First-principles data

triclinic KCoS2O8 (space group No. 2) was studied in r2SCAN+U shifted to the HSE06 gap, where its calculated absorption onset energy minus bandgap equals 0.03 eV, its direct-transition absorption onset at α = 10 × 10⁴ cm⁻¹ equals 2.85 eV, its direct absorption coefficient at 589 nm equals 0.00 per μm and its ideal PCE at 0.5 μm absorber thickness (direct transitions only) equals 8.1 %. SrEuCu2Se2F2 (space group P4mm) was studied in r2SCAN shifted to the HSE06 gap, where its calculated absorption onset energy minus bandgap equals 0.48 eV, its direct-transition absorption onset at α = 10 × 10⁴ cm⁻¹ equals 3.16 eV, its direct absorption coefficient at 589 nm equals 0.00 per μm and its ideal PCE at 0.5 μm absorber thickness (direct transitions only) equals 11.6 %.